DFT results

According to LAK on r2SCAN geometries, an O atom (neighbours Ga at 1.85 Å (which has 4 O), Zn at 2.23 Å (5 O), In at 2.23 Å (3 O), In at 2.25 Å (5 O); 4.51 Å from the defect) at an O vacancy holding one H (charge 0; as H on metal; the missing O was bonded to 1 In and 3 Zn; nearest metals Zn at 1.9 Å, Zn at 2.1 Å, Zn at 2.3 Å, In at 2.5 Å and Ga at 3.7 Å) in amorphous InGaZnO4 (cooled at 270 K/ps) (remark: not checked against measurements; a learned potential made the glass; the structure isn't a minimum in HSE06; this form is never the stable one in HSE06) has a ¹⁷O isotropic hyperfine coupling constant of -101 MHz, a smallest-magnitude principal value of the ¹⁷O hyperfine tensor of -88.0 MHz, a principal ¹⁷O hyperfine coupling constant of intermediate magnitude of -88.0 MHz and a principal ¹⁷O HFCC (largest in magnitude) of -128 MHz.
At the HSE06 on r2SCAN geometries level, an O atom (neighbours Ga at 1.86 Å (which has 5 O), Ga at 1.86 Å (3 O), Zn at 1.99 Å (5 O); 3.25 Å from the defect) at an O vacancy (charge +1; the missing O was bonded to 3 Ga; nearest metals Ga at 1.9 Å, Ga at 2.1 Å, Ga at 2.9 Å, Ga at 3.0 Å and Zn at 3.5 Å) in amorphous Ga-Zn oxide (Ga:Zn = 5:1) (remark: not checked against measurements; a learned potential made the glass; this form is never the stable one in HSE06) shows a ¹⁷O isotropic hyperfine coupling constant of -36.8 MHz, a smallest-magnitude principal value of the ¹⁷O hyperfine tensor of -28.4 MHz, a principal ¹⁷O hyperfine coupling constant of intermediate magnitude of -28.8 MHz and a principal ¹⁷O HFCC (largest in magnitude) of -53.2 MHz.